First-principles data

amorphous In-Ga-Zn-O (In:Ga:Zn = 1:4:1), Ga atom (neighbours O at 1.89, 1.89, 1.92, 2.01 and 2.02 Å; H at 2.14 Å; nearest metal Ga at 2.91 Å; 2.14 Å from the defect) at interstitial H (charge 0; as H on metal; nearest metals Zn at 2.0 Å, Ga at 2.1 Å, Ga at 2.6 Å, Ga at 2.9 Å and Ga at 3.2 Å)
functional: LAK on r2SCAN geometries
remark: a learned potential made the glass; this form is never the stable one in HSE06
net s spin on the atom (in its PAW sphere): -0.005 electrons
net p spin on the atom (in its PAW sphere): -0.006 electrons
net d spin on the atom (in its PAW sphere): 0.006 electrons

CoCl$_2$(10$\bar{1}$4) with one added CoCl$_2$ unit, reaction Co* + Cl* + CH4(g) → Co(CH3)* + HCl(g) at the added Co atom (originally bonded to 4 Cl), cell area 1.49 nm²
functional: rev-vdW-DF2//r2SCAN+rVV10
remark: not checked against measurements; another spin state is close in energy; its electronic state is in doubt
reaction energy of the ligand's uptake: 1.75 eV

InGaZnO$_4$ in a low-density amorphous state at 5.53 g/cm³, Ga atom (bonded to 5 O; 3.52 Å from the defect) at an O vacancy holding two H (charge 0; as two H on metals; the missing O was bonded to 1 Ga and 2 Zn; nearest metals Zn at 1.7 Å, Ga at 2.2 Å, Zn at 2.6 Å, Zn at 3.3 Å and Ga at 3.7 Å)
functional: LAK on r2SCAN geometries
remark: such values missed their lab check; a learned potential made the glass; includes a lasting rearrangement of the glass
quadrupole coupling C_Q of ⁷¹Ga: 16.1 MHz

amorphous In-Ga-Zn-O (In:Ga:Zn = 2:1:1), O atom (neighbours Ga at 2.03 Å (which has 5 O), In at 2.03 Å (4 O), In at 2.14 Å (5 O), In at 2.39 Å (7 O); 2.75 Å from the defect) at an O vacancy (charge +2; the missing O was bonded to 3 In and 1 Zn; nearest metals In at 2.4 Å, Zn at 2.5 Å, In at 2.6 Å, In at 2.6 Å and In at 3.4 Å), broadened by 1 eV, energy scale aligned to the experimental peak of ZnO
functional: LAK with a full core hole on r2SCAN geometries
remark: such values missed their lab check; a learned potential made the glass
onset of the O K-edge absorption (where the cross-section reaches 0.25 Mb): 531.10 eV
centroid of the O K-edge absorption (over 528 to 548 eV): 538.78 eV
peak energy of the O K-edge absorption (1st of 3 peaks): 532.3 eV
peak energy of the O K-edge absorption (2nd of 3 peaks): 535.3 eV
peak energy of the O K-edge absorption (3rd of 3 peaks): 540.4 eV